Simulation summary

1. KO<sub>3</sub>Pd in R-3: r2SCAN meta-GGA ratio of O(p) PDOS to total DOS at E<sub>F</sub> 72 %
2. palladium dioxide (PdO<sub>2</sub>) in P4<sub>2</sub>/mnm: r2SCAN meta-GGA ratio of O(p) PDOS to total DOS at E<sub>F</sub> 56 %